Pt incorporated on the La sublattice in cubic lanthana [Ia-3] (Wyckoff position 24d, coordinated by 6 O at an average distance of 2.45 Å) was studied in DFT-HSE06, where its dNN(Pt–O) at q = +3 equals 1.87 angstrom, its off-center distance of the Pt dopant, charge state +3 equals 0.01 angstrom, its dNN(Pt–O) at q = +2 equals 1.98 angstrom, its off-center distance of the Pt dopant, charge state +2 equals 0.05 angstrom, its dNN(Pt–O) at q = +1 equals 2.10 angstrom and its off-center distance of the Pt dopant, charge state +1 equals 0.12 angstrom.
Within DD-RSH-CAM, Pt incorporated on the Nb sublattice in B-niobium(V) oxide is found to have a dNN(Pt–O) at q = +2 of 1.92 angstrom, an off-center distance of the Pt dopant, charge state +2 of 0.27 angstrom, a dNN(Pt–O) at q = 0 of 1.92 angstrom, an off-center distance of the Pt dopant, charge state 0 of 0.24 angstrom, a dNN(Pt–O) at q = -1 of 1.95 angstrom and an off-center distance of the Pt dopant, charge state -1 of 0.24 angstrom.
Within DFT-r2SCAN, Pt incorporated on the Al sublattice in normal spinel magnesium aluminum oxide (remark: this charge state isn't settled) is found to have a dNN(Pt–O) at q = +2 of 1.99 angstrom, an off-center distance of the Pt dopant, charge state +2 of 0.01 angstrom, a dNN(Pt–O) at q = +1 of 2.02 angstrom, an off-center distance of the Pt dopant, charge state +1 of 0.00 angstrom, a dNN(Pt–O) at q = 0 of 2.05 angstrom and an off-center distance of the Pt dopant, charge state 0 of 0.02 angstrom.
Within DFT-r2SCAN, Pt incorporated on the Li sublattice in ferroelectric lithium tantalate [R3c] is found to have a dNN(Pt–O) at q = +6 of 1.93 angstrom, an off-center distance of the Pt dopant, charge state +6 of 0.30 angstrom, a dNN(Pt–O) at q = +5 of 1.92 angstrom, an off-center distance of the Pt dopant, charge state +5 of 0.28 angstrom, a dNN(Pt–O) at q = +4 of 1.95 angstrom and an off-center distance of the Pt dopant, charge state +4 of 0.26 angstrom.
Pt incorporated on the Ti sublattice in tetragonal PTO was studied in DFT-r2SCAN, where its dNN(Pt–O) at q = -4 equals 2.01 angstrom and its off-center distance of the Pt dopant, charge state -4 equals 1.14 angstrom.